Calculated properties

DFT (LDA) predicts that ordered Ge0.5Si0.5O2 (Ima2, orthorhombic) has a formation energy of -2.33 eV per atom.
PET-MAD-S 1.6 (machine-learned potential) predicts that Al2AsSb (R3m) has a formation energy of -0.40 eV per atom.